Crystal & Space group & Method & Remark & Formation energy [eV/atom] \\
\hline
HfO$_8$SiZn$_4$ & I$\bar{4}$ & r²SCAN & - & -2.33 \\
CuAl2-type NiTa$_2$ & I4/mcm & r2SCAN+rVV10 & doubtful: it includes the strain energy of another functional's geometry & -0.24 \\
S$_3$Se$_5$Ta$_3$W & Pm & PET-MAD-S 1.6 (machine-learned potential) & doubtful: it includes the strain energy of another functional's geometry & -0.96 \\
MgO$_3$Sn$_2$ & P4mm & r²SCAN & doubtful: it includes the strain energy of another functional's geometry & -1.75 \\
FNNb & Cmmm & GGA-PBE & doubtful: it includes the strain energy of another functional's geometry & -1.62 \\
Al$_3$As$_2$Sb & P3m1 & vdW-DF-cx & - & -0.35 \\
PtSe$_4$Ti & P$\bar{3}$m1 & PBE+D3(BJ) & - & -0.73 \\
Ag2SnSi & Pmn21 & PET-MAD-S 1.6 (machine-learned potential) & - & 0.28 \\
ClNZn$_2$ & P3m1 & PBE+D3(BJ) & - & -0.30 \\
O$_6$Sr$_2$TiZr & Pmm2 & GGA-PBEsol & - & -3.27 \\
GaBNP & Cm & PET-MAD-S 1.6 (machine-learned potential) & - & -0.20 \\
AlN$_4$ScY$_2$ & P2/m & PET-MAD-S 1.6 (machine-learned potential) & - & -1.74 \\